According to RPBE ΔSCF on r²SCAN+rVV10 geometries, a surface Ti atom (bonded to 5 N, and to O of the adsorbate; 0.1 Å below the adsorbate-free surface's top heavy atom; one of 4 alike) beside intact adsorbed Mo(CO)6 on bare (100) face of TiN (at a coverage of 0.86/nm²) (remark: its lab check passed, but had no case like this; its calibration, in a metal, may not carry over) has a core-level Ti 2p3/2 binding energy (from the Fermi level, calibrated to one measured line) of 454.92 eV.